First-principles data

crystal	space group	case	functional	volume [Å³ per atom]
Ga<sub>6</sub>P<sub>3</sub>NSb<sub>2</sub>	Cm	-	GGA-PBEsol	21
YPdAu<sub>4</sub> intermetallic	R3m	-	r2SCAN+SOC	19
Y3Ru2Ni	P4/mmm	+1% biaxial strain in the (110) plane	SevenNet-0 (machine-learned potential)	20
Ti<sub>2</sub>NbSi<sub>2</sub> (titanium niobium silicide)	P4/mbm	-	HSE12s+SOC	15